DFT results

compound	case	theory	remark	result
zero-bias junction of FE Hf0.5Zr0.5O2(001) (Pca2_1) with Ti-terminated TiN(111) on both sides	8 cation planes thick, ordered alloy, rock-salt TiN strained to fit the film, abrupt single-domain model, polarization counted from cubic fluorite, with Ti in place of all the outermost cations at its top interface, at the bottom electrode	r²SCAN+rVV10	this method missed its lab check; sensitive to spin; electrons in the film probably pin an interface's barrier; includes any change in the interface's bonding	switching-induced shift of the electron injection barrier (P away from minus toward the electrode) 0.48 eV
polar orthorhombic ZrO2(111) thin film (space group Pca2_1) with chromium (111) top and bottom electrodes shorted together	6 cation planes thick, bcc Cr strained to fit the film, abrupt single-domain model, polarization counted from cubic fluorite	spin-polarized r²SCAN+rVV10 on geometries relaxed without spin	the same calculation in r2SCAN+rVV10 missed its lab check; the electrode is strained by up to 6.5%; an electrode reconstructed; sensitive to spin; includes any change in the interface's bonding	switching-induced shift of the electron injection barrier (P away from minus toward the electrode) -0.51 eV
shorted capacitor of polar (Pca21) Hf0.5Zr0.5O2 (001) on Ti-ended TiN(111) and under W(110)	8 cation planes thick, ordered alloy, rock-salt TiN and bcc W strained to fit the film, abrupt single-domain model, polarization counted from cubic fluorite, at the top electrode	PBEsol with a finer k-mesh on r²SCAN+rVV10 geometries	the same calculation in r2SCAN+rVV10 missed its lab check; includes any change in the interface's bonding	switching-induced shift of the electron injection barrier (P away from minus toward the electrode) -0.57 eV
short-circuited Ru(0001)/ZrO2(111)/Ru(0001) capacitor with a polar Pca2_1 film	6 cation planes thick, hcp Ru strained to fit the film, abrupt single-domain model, polarization counted from cubic fluorite, with 1 O removed for each outermost cation at its top interface, at the top electrode	RPBE on r²SCAN+rVV10 geometries	the same calculation in r2SCAN+rVV10 missed its lab check; includes any change in the interface's bonding	switching-induced shift of the electron injection barrier (P away from minus toward the electrode) 0.19 eV
zero-bias junction of FE Hf0.5Zr0.5O2(001) (Pca2_1) with Ta-terminated TaN(111) on both sides	8 cation planes thick, ordered alloy, rock-salt TaN strained to fit the film, abrupt single-domain model, polarization counted from cubic fluorite, with 1/2 O removed and 1/2 F added for each outermost cation at its top interface, at the top electrode	RPBE on r²SCAN+rVV10 geometries	the same calculation in r2SCAN+rVV10 missed its lab check; an electrode reconstructed; includes any change in the interface's bonding	switching-induced shift of the electron injection barrier (P away from minus toward the electrode) -0.36 eV
w-Al0.86Sc0.14N(0001) parallel-plate capacitor (MoSi2(110) plates, shorted, V = 0)	8 cation planes thick, ordered alloy with zigzag chains of the rarer cation, tetragonal MoSi2 strained to fit the film, abrupt single-domain model	PBEsol with a finer k-mesh on r²SCAN+rVV10 geometries	the same calculation in r2SCAN+rVV10 missed its lab check; the electrode is strained by up to 7.5%; an electrode reconstructed; includes any change in the interface's bonding	switching-induced shift of the electron injection barrier (P away from minus toward the electrode) -0.24 eV
zero-bias junction of FE ZrO2(001) (Pca2_1) with Ti-terminated TiC(111) on both sides	8 cation planes thick, rock-salt TiC strained to fit the film, abrupt single-domain model, polarization counted from cubic fluorite	r²SCAN+rVV10	this method missed its lab check; includes any change in the interface's bonding	switching-induced shift of the electron injection barrier (P away from minus toward the electrode) 0.13 eV; effective screening length of the metal–ferroelectric interface 0.011 angstrom
a shorted capacitor of polar (Pca21) Hf0.5Zr0.5O2 (001) between Nb-ended NbN(111) electrodes	8 cation planes thick, ordered alloy, rock-salt NbN strained to fit the film, abrupt single-domain model, polarization counted from cubic fluorite	LDA on r²SCAN+rVV10 geometries	the same calculation in r2SCAN+rVV10 missed its lab check; an electrode reconstructed; a band edge may be pinned at the Fermi level; electrons in the film probably pin an interface's barrier; includes any change in the interface's bonding	switching-induced shift of the electron injection barrier (P away from minus toward the electrode) 0.41 eV